Computed values

formula & space group & case & method & result \\
\hline
Ta2O5 & Cmmm & -3% uniaxial strain along [100] & PBE & longest distance from Ta to its first shell of neighbours 2.265 Å; mean transverse strain 0.933 % \\
VTa3O10 & Amm2 & +0.8% (001) biaxial strain & r2SCAN & longest distance from Ta to its first shell of neighbours 2.026 Å; strain normal to the (001) plane -0.506 % \\